formula  symmetry  method  result
KMnRhCl6  P312, No. 149  HSE06  calculated min. direct gap 3.28 eV
Cs4PtS  P4/mmm, No. 123  HSE06  calculated min. direct gap 2.19 eV; calculated E_g^SOC 1.79 eV; calculated spin-orbit-corrected direct band-gap energy 1.79 eV
TlCr2RhO8  P-3m1  HSE06  calculated min. direct gap 2.63 eV; calculated E_g^SOC 2.40 eV; calculated spin-orbit-corrected direct band-gap energy 2.61 eV
ZrSe2Cl12  Fdd2, No. 43  HSE06  calculated min. direct gap 4.12 eV; calculated E_g^SOC 4.02 eV